DFT results

amorphous InGaZnO4 of low density (4.75 g/cm³), O atom (of a hydroxyl; neighbours Zn at 2.00 Å (which has 4 O), Zn at 2.01 Å (4 O), Zn at 2.06 Å (4 O); H at 0.998 Å; 1.0 Å from the defect) at interstitial H (charge -1; as a hydroxyl; nearest metals Zn at 2.4 Å, Zn at 2.4 Å, Zn at 2.5 Å, Zn at 2.5 Å and Ga at 2.6 Å) by r2SCAN (remark: not checked against measurements; a learned potential made the glass; it may ionize in a larger cell; metals trap two of the electrons, and in HSE06 such forms are almost never as stable as charge +1; without the cell's charged background, about 0.2 eV higher per unit of positive charge; with the core hole its sign may differ) → initial-state O 1s binding-energy shift (relative to its element's mean in the defect-free film) 0.51 eV, initial-state O 1s binding-energy shift (relative to the same atom without the defect) 0.56 eV